Simulation summary

Compound; Symmetry; Case; Theory; Median mean free path of heat-carrying phonons [nm]; Median group velocity of heat-carrying phonons [km s⁻¹]; Median τ of heat-carrying phonons [ps]
Rh2O3(II)-type Fe2O3; Pbcn; at 600 K; r2SCAN+U; 15; 3.9; 3.5